Computed values

crystal	symmetry	theory	result	experiment
tetragonal PaCl4F	No. 87	r2SCAN+rVV10 shifted to the HSE06 gap	zero-frequency electronic refractive index 1.81; electronic contribution to the dielectric constant 3.27; optical constant n at 589 nm 1.86; long-wavelength birefringence 0.288; birefringence at 589 nm 0.326; Vd 23	-
monoclinic SnLi2Cs2Cl6	No. 12	r2SCAN+rVV10 shifted to the HSE06 gap	zero-frequency electronic refractive index 1.74; electronic contribution to the dielectric constant 3.04; optical constant n at 589 nm 1.79; long-wavelength birefringence 0.035; birefringence at 589 nm 0.038; Vd 24	-
cubic Y2SrO4	No. 227	r2SCAN shifted to the HSE06 gap	zero-frequency electronic refractive index 1.83; electronic contribution to the dielectric constant 3.36; optical constant n at 589 nm 1.86; Vd 40; optical absorption edge at 1 μm⁻¹ (direct transitions only) 5.57 eV; computed absorption onset energy minus bandgap 0.29 eV	-
orthorhombic C9H11ClCu2O10	No. 63	r2SCAN+rVV10 shifted to the HSE06 gap	zero-frequency electronic refractive index 1.61; electronic contribution to the dielectric constant 2.59; optical constant n at 589 nm 1.63; long-wavelength birefringence 0.223; birefringence at 589 nm 0.240; Vd 35	-
(NH4)2Mg3(HPO4)4·8H2O	P-1	r2SCAN+rVV10 shifted to the HSE06 gap	zero-frequency electronic refractive index 1.52; electronic contribution to the dielectric constant 2.33; optical constant n at 589 nm 1.53; long-wavelength birefringence 0.025; birefringence at 589 nm 0.025; Vd 89	refractive index = 1.522 (hannayite, at 589 nm, middle principal value)
rhombohedral Li6RbSbO6	No. 166	r2SCAN shifted to the HSE06 gap	zero-frequency electronic refractive index 1.73; electronic contribution to the dielectric constant 2.99; optical constant n at 589 nm 1.75; long-wavelength birefringence 0.030; birefringence at 589 nm 0.031; Vd 50	-
K3FeO4	Pnma	r2SCAN+U shifted to the HSE06 gap	zero-frequency electronic refractive index 1.86; electronic contribution to the dielectric constant 3.45; optical constant n at 589 nm 2.10; long-wavelength birefringence 0.183; birefringence at 589 nm 0.545; optical absorption edge at 1 μm⁻¹ (direct transitions only) 2.11 eV	-
monoclinic UCs2S2Br4	No. 12	r2SCAN shifted to the HSE06 gap+SOC	zero-frequency electronic refractive index 2.01; electronic contribution to the dielectric constant 4.06; optical constant n at 589 nm 2.16; long-wavelength birefringence 0.206; birefringence at 589 nm 0.247; optical absorption edge at 1 μm⁻¹ (direct transitions only) 2.33 eV	-